Computed values

formula  system  functional  remark  quadrupole coupling C_Q of ¹⁷O [MHz]
amorphous In-Ga-O with In:Ga = 1:5  O atom (bonded to 1 In and 2 Ga; 3.65 Å from the defect) at an O vacancy holding one H (charge -1; as H on metal; the missing O was bonded to 4 Ga; nearest metals Ga at 1.4 Å, Ga at 1.8 Å, Ga at 2.3 Å, Ga at 2.5 Å and Ga at 3.3 Å)  LAK on r2SCAN geometries  such values missed their lab check; a learned potential made the glass; it may ionize in a larger cell; metals trap two of the electrons, and in HSE06 such forms are almost never as stable as charge +1  4.56
amorphous 1:3:2 indium-gallium-zinc oxide  O atom (bonded to 2 Ga and 1 Zn; 3.05 Å from the defect) at an O vacancy (charge 0; the missing O was bonded to 1 In and 2 Zn; nearest metals Zn at 1.8 Å, In at 1.8 Å, Zn at 1.8 Å, In at 3.4 Å and In at 3.4 Å)  HSE06 on r2SCAN geometries  such values missed their lab check; a learned potential made the glass  5.85